Simulation summary

When NH3 on N(CH3)2/Mo(110) at a precoverage of 4.5 N(CH3)2/nm² (1.12 nm² cell) is calculated with rev-vdW-DF2 (remark: the layer rearranges into a higher form than its reference, and a lower one may exist), the net atoms-in-molecules (AIM) charge of the adsorbate is 0.03 e, the adsorption-induced work function shift Δφ is -0.26 eV and the top harmonic vibrational frequency of the adsorbed species is 3419 cm⁻¹.